Compound & Space group & Case & Method & Remark & Defect formation energy [eV] \\
\hline
ScGa2AlO6 & R3 & neutral Ga-on-Al antisite, 40-atom cell, from the pure elements & MACE-MPA-0 (machine-learned potential) & - & 2.91 \\
Mg5Ge & R32 & neutral Mg vacancy (next to 2 Ge and 10 Mg), 24-atom cell, Mg-rich & r2SCAN meta-GGA & doubtful: it includes the strain energy of another functional's geometry & 0.60 \\
SiGe & P$\bar{3}$m1, #164 & neutral antisite Ge on the Si sublattice (next to 4 Si), 32-atom supercell at -1.2% equibiaxial strain parallel to (0001), Si-rich growth conditions & DFT-LDA & doubtful: it includes the strain energy of another functional's geometry & -0.08 \\
CaGa$_{2}$P$_{2}$ & P6$_{3}$/mmc, #194 & neutral H at an interstitial site, 30-atom cell, chemical potentials of the pure elements & PET-OMat-S (machine-learned potential) & - & 0.95 \\
Hf$_{2}$ZrTiS$_{8}$ & - & neutral S monovacancy (next to 1 Hf and 2 Ti) in a sheet, 36-atom cell, chemical potentials of the pure elements & MACE-MPA-0+D3(BJ) (machine-learned potential) & - & 2.01 \\
Hf$_{4}$N$_{3}$ & I4/mmm, #139 & neutral N monovacancy (site 2 of 2), 35-atom supercell, Hf-rich conditions & AM05 & doubtful: it includes the strain energy of another functional's geometry & 0.25 \\
InSb-I & - & neutral Sb monovacancy, 32-atom supercell, In-rich conditions & PET-OMat-S (machine-learned potential) & - & 1.79 \\
MoWS4 & P-6m2 & neutral S-on-Mo antisite, 24-atom cell, from the pure elements & DFT (PBE) & doubtful: it includes the strain energy of another functional's geometry & 6.21 \\
Ga$_{4}$P$_{3}$N & P$\bar{4}$3m, #215 & neutral N monovacancy, 32-atom cell, chemical potentials of the pure elements & PET-MAD-S 1.6 (machine-learned potential) & - & 2.67 \\
LaAsTe & Pnma, #62 & neutral As monovacancy, 24-atom cell, chemical potentials of the pure elements & DFT (PBEsol) & - & 1.67 \\
Pt$_{2}$Al$_{3}$ & P$\bar{3}$m1, #164 & neutral O at an interstitial site, 30-atom supercell, Pt-rich conditions & SevenNet-0 (machine-learned potential) & - & -0.97 \\
Ge$_{2}$STe & Cm, #8 & neutral Te monovacancy (site 2 of 2), 32-atom cell, chemical potentials of the pure elements & PET-OMAD-S (machine-learned potential) & - & 1.30 \\
Hf$_{4}$C$_{3}$N & Pm$\bar{3}$m, #221 & neutral N monovacancy, 32-atom cell, chemical potentials of the pure elements & MACE-MPA-0 (machine-learned potential) & - & 4.33 \\
Mg$_{2}$Zn$_{3}$S$_{4}$Se & Cm, #8 & neutral antisite Se on the S sublattice (site 2 of 4), 30-atom cell, chemical potentials of the pure elements & DFT (PBE) & doubtful: it includes the strain energy of another functional's geometry & 0.36 \\
CoAs$_{2}$ & P$\bar{1}$, #2 & neutral Co monovacancy, 36-atom supercell, Co-rich conditions & revPBE & doubtful: it includes the strain energy of another functional's geometry & 2.32 \\
NaScZn4N4 & P2/m & neutral N vacancy (next to 1 Na, 2 Sc and 4 Zn), 30-atom cell, from the pure elements & DFT (PBEsol) & - & 2.08 \\
In$_{5}$P$_{4}$As & Cm, #8 & neutral In monovacancy (site 4 of 5), 30-atom cell, chemical potentials of the pure elements & DFT-LDA & doubtful: it includes the strain energy of another functional's geometry & 4.55 \\
TiSSe & - & neutral S monovacancy in a sheet, 36-atom cell, chemical potentials of the pure elements & r2SCAN meta-GGA & doubtful: it includes the strain energy of another functional's geometry & 2.16 \\
Li6O2ClBr & P4/mmm & neutral O vacancy, 30-atom cell, from the pure elements & AM05 & - & 6.76 \\
MgAl3B8 & P6/mmm & neutral Al vacancy (site 2 of 2), 48-atom cell, from the pure elements & PET-OMat-S (machine-learned potential) & - & 0.23 \\
CsKH$_{2}$F$_{4}$ & I422, #97 & neutral antisite K on the Cs sublattice, referenced to the elemental phases, 32 atoms per supercell, biaxial ε$_{∥}$ = -1.5% in (001) & DFT (PBEsol) & - & -0.17 \\
zinc-blende ZnSe & - & neutral Se monovacancy, 32-atom supercell, Zn-rich conditions & PBE+D3 & doubtful: it includes the strain energy of another functional's geometry & 2.06 \\
SnSiO$_{4}$ & P2$_{1}$, #4 & neutral O monovacancy (site 2 of 4), 24-atom cell, chemical potentials of the pure elements & DFT (PBEsol) & - & 3.51 \\
W2SSe3 & P3m1 & neutral Li interstitial, 24-atom cell, from the pure elements & rev-vdW-DF2 & doubtful: it includes the strain energy of another functional's geometry & -0.04 \\